First-principles data

harmonic transition-state theory on rev-vdW-DF2 predicts that the SiCl2I2_ads → SiClI2_ads + Cl_ads step on the Ru/Si-terminated surface of CsCl-type RuSi(110) (remark: this method missed its lab check on barriers; the path may rise further; it probably has a faster way to split; only an estimate, as no saddle converged; further bonds break past the saddle) has a decadic logarithm of the forward rate coefficient in s⁻¹ at 200 °C of 11.1, a decadic logarithm of the forward rate coefficient in s⁻¹ at 300 °C of 11.3, a decadic logarithm of the forward rate coefficient in s⁻¹ at 400 °C of 11.4, a log10 k_b (s⁻¹ per site, unit coverages) at 300 °C of 0.1 and a log10 γ at 300 °C, γ = reaction probability per gas-surface collision of 0.0.
DFT-r2SCAN gives polar orthorhombic (Pca21) ZrO2 with Y on 6.25% of the cation sites and compensating vacancies on 1.56% of the O sites (stress-free, one quasi-random Zr30Y2O63 cell, lowest unconstrained path found for polarization reversal in 32 formula units) (remark: not checked against measurements) a barrier height for polarization switching of 27.8 meV per formula unit.
HISS predicts that oxygen vacancy with incorporated fluorine near the interface of amorphous SiO2 on amorphous InGaZnO4, model 2 (1.8 Å into the amorphous SiO2 from interface 2) (remark: one site in one model; not checked against measurements) has a defect passivation energy, F2 molecule reference, mid-gap Fermi level of amorphous InGaZnO4 (negative = energy released) of -4.16 eV and a reaction energy for passivating the defect with HF and liberating 1/2 H2, Fermi level at the middle of the amorphous InGaZnO4 band gap (exothermic negative) of -1.12 eV.
rev-vdW-DF2 gives atomic hydrogen adsorbed on rhodium (111) with CO preadsorbed at 9.9 per nm² (1.01 nm² cell) a net atoms-in-molecules (AIM) charge of the adsorbate of -0.13 e, a change in work function due to adsorption of -0.12 eV and an upper end of the adsorbate's harmonic vibrational spectrum of 1149 cm^-1.
LC-ωPBE-D3(BJ)/SMD//B3LYP-D4 predicts that the aqueous cleavage of the In-O bond of In(OH)2(H2O)-OZn(OH)(H2O)2 (a cluster model of an oxide of In, Ga, Zn or Sn, such as IGZO or ITO) by water (3 further explicit waters, in pure water, hydrolysis) (remark: this method missed its lab check; includes the metal's uptake of water; the metal may hold too few waters; forms with a further bridge, which can be much lower, were left out) has a ΔG of the reactant complex vs. separated reactants (25 °C) of -8.9 kJ mol⁻¹, a ΔG(separated reactants → TS) at 25 °C for In–O rupture of 30.9 kJ mol⁻¹ and a G(product complex) − G(separated reactants) at 25 °C of 9.2 kJ mol⁻¹.
rev-vdW-DF2 gives In on Sn's site in free-standing monolayer 1T-SnSe2 (remark: a carrier spreads over the cell; one charge is never the lowest in HSE06 (negative U); such values missed their lab check) a donor level (1+/0) above E_v of 0.11 eV, a donor level (1+/0) below E_c of 0.60 eV, a vacuum-aligned ε(+1/0) of -6.07 eV, an acceptor level (0/1−) above E_v of 0.39 eV, an acceptor level (0/1−) below E_c of 0.32 eV and a vacuum-aligned ε(0/-1) of -5.79 eV.
r2SCAN+rVV10 predicts that Sn on Se's site in alpha-GeSe (Pnma) has a Bader charge on Sn for defect charge state q = 0 of 0.29 e, a Bader charge on Sn for defect charge state q = -1 of 0.12 e and a Bader charge on Sn for defect charge state q = -2 of 0.05 e.
r2SCAN+rVV10 predicts that the reaction PH3(g) → PH2* + H* (dissociative adsorption) at neighbouring atoms of two dimers in one row (bare Si and bare Si) on clean Si(001)-2×1 (2.36 nm² cell) (remark: the path was followed in a higher electronic state) has a ZPE correction to the reaction energy, separated reactants → product of 0.06 eV.
ωB97M-V//ωB97X-D3(BJ) gives the gas-phase dissociative electron attachment e⁻ + GeMe3(acac) → GeMe2(acac) + CH3⁻ (acac: acetylacetonato) (remark: not checked against measurements) an E_th (thermochemical, 0 K) of 2.47 eV.
RPBE ΔSCF on r2SCAN+rVV10 geometries gives a C atom (bonded to H and 2 C, and to 3 Mo of the surface; one of 2 alike) of intact adsorbed (benzene)(1,3-cyclohexadiene)ruthenium on bare (110)-oriented molybdenum surface (coverage 0.89 per nm²) (remark: its lab check passed, but had no case like this; partly dissociated, with a bond stretched by over 18%) a C 1s core-electron binding energy (CEBE) from E_F on a scale anchored to one measured line of 284.47 eV.
RPBE on rescaled r2SCAN geometries predicts that WSi2 (I4/mmm) (remark: not checked against measurements) has a bulk ballistic conductance per unit area along [010] at 300 K of 0.131 ×10¹⁵ S/m².
ωB97X-D3(BJ) predicts that the precursor complex for the gas-phase NbF5 + SiF2 → Nb(SiF3)F4 insertion (singlet) has a S_rel (298 K, 1 bar, separated reactants as zero) of -159.0 J/(mol K), a length of the additional Nb-F bond between the two reactants of 2.09 Å, a Mayer bond order of the additional Nb–F bond between the two reactants of 0.38 and a sum of Hirshfeld charges on the atoms of the first reactant of 0.05 e.